H-capped Si(111) with H bonded 1:1 to the top-layer Si atoms, F atom (in ClF, which has no bond to the surface; bonded to Cl) of reacted ClF3 (split into ClF (with no bond to the surface) and 2 × F (on Si)), coverage 0.87 per nm² / r2SCAN on r2SCAN+rVV10 geometries (remark: other products may be lower; less sure, as electrons probably drifted into a level that the hole pulls down; a charge-transfer final state, so the main line may lie higher) / Bader atomic charge q(F) in the core-hole final state, hole charge counted 0.07 e / number of electrons gained by the adsorbate on core-hole formation from Bader analysis, which overestimates the charge transfer 0.70
gaseous RhCp(NCMe)⁻, doublet, anion of: (acetonitrile)(cyclopentadienyl)rhodium / B2GP-PLYP-D3(BJ)//ωB97X-D3(BJ) / Eel(quartet) − Eel(doublet) 0.39 eV
fluorinated monoclinic ZrO2(-111), with 18.0 F per nm², reaction ZrH3* + F* + SiH4(g) → ZrH4* + SiH3F(g) at a top Zr atom (originally bonded to already come out onto the surface, 6.4 Å from its site, and has 6 F), in a rebuilt form of the surface, 1.33 nm² cell / rev-vdW-DF2//r2SCAN+rVV10 (remark: not checked against measurements; includes a rearrangement of the surface; the surface has many rebuilt forms, and lower ones may exist; the surface is metastable, as it has a lower form) / reaction energy ΔE for taking up the ligand 0.99 eV
gaseous BI2, name: boron diiodide / ωB97M-V//ωB97X-D3(BJ) / I 5p character of the orbital vacated on vertical ionization 37 % / B 2p character of the orbital vacated on vertical ionization 34 % / B 2s character of the orbital vacated on vertical ionization 21 % / proportion of the orbital losing an electron on vertical ionization that is not described by the free atoms' occupied shells 8 % / rms radius of the hole orbital for vertical ionization 1.9 Å
gaseous MnBr(CO)4, name: bromotetracarbonylmanganese / binary-encounter-Bethe (BEB) theory on Hartree-Fock orbitals with an ωB97M-V threshold (remark: not checked against measurements; its ionization threshold is unsure; Hartree-Fock's electronic state may differ from DFT's) / peak electron-impact total ionization cross section (TICS) 16.4 Å² / position of the maximum in the electron ionisation cross-section 92 eV
gas-phase dissociation TiCl4(PMe3) → TiCl3(PMe3) + Cl / B2GP-PLYP-D3(BJ)//ωB97X-D3(BJ) (remark: not checked against measurements) / bond strength (BDE, 0 K) 3.44 eV
Cl atom loss from gaseous GaCl(NH2)2 to form Ga(NH2)2 / B2GP-PLYP-D3(BJ)//ωB97X-D3(BJ) (remark: not checked against measurements) / bond strength (BDE, 0 K) 4.55 eV
In2O3 (bixbyite), (111) surface, no adsorbates, ligand transfer O* + SOCl2 → O-SOCl* + Cl*, which hands Cl to a top In atom (originally bonded to 5 O), 1.78 nm² cell / rev-vdW-DF2//r2SCAN+rVV10 (remark: not checked against measurements) / initial-state adsorption energy E_ads (negative values indicate binding) -0.86 eV
diamond (C), substitutional Mo impurity, charge +1, 1 unpaired electron / DFT-r2SCAN (remark: rough, as its electronic state depends on the k-points) / Mo self-force constant along the softest principal axis 33.3 eV/Å² / on-site IFC of Mo (intermediate axis) 45.1 eV/Å² / on-site IFC of Mo (stiffest axis) 46.1 eV/Å²
clean (0001) surface of ruthenium, surface Ru atom (bonded to H and 9 Ru, and to C of the adsorbate; level with the adsorbate-free surface's top heavy atom; one of 2 alike) beside reacted SiMe3(NHSiMe3) (split into C5H16NSi2 (on Ru) and CH3 (on Ru)), coverage 0.99 per nm² / r2SCAN ΔSCF on r2SCAN+rVV10 geometries (remark: its lab check passed, but had no case like this; other products may be lower) / binding energy of the Ru 3d5/2 photoemission line (zero at the Fermi level, calibrated using one measured line) 279.78 eV / ΔBE(Ru 3d5/2) vs. the substrate peak -0.22 eV / Ru 3d5/2 XPS shift due to initial-state effects, measured from the substrate's own peak -0.17 eV / final-state (screening) contribution to the Ru 3d5/2 binding energy shift from the substrate line -0.05 eV
PhSH adsorbed on dried amorphous SiO2, with strained, exposed Si and 1.4 free OH per nm², coverage 0.69 per nm², intact / r2SCAN+rVV10 (remark: this method missed its lab check; one small patch, and a learned potential made the glass; the surface is metastable, as it has a lower form) / energy of adsorption, negative when adsorption is favorable -1.11 eV
Σ5 [001] symmetric tilt GB with (210) boundary plane in fcc Al / DFT-PBEsol (remark: not checked against measurements) / W_sep (work of separation) 1.81 J/m^2